Simulation summary

Formula	Symmetry	Theory	Average distance d_avg from Pb to the 5 nearest atoms [Å]
Sr2Mg4Pt2SnPb	Amm2	r2SCAN	2.920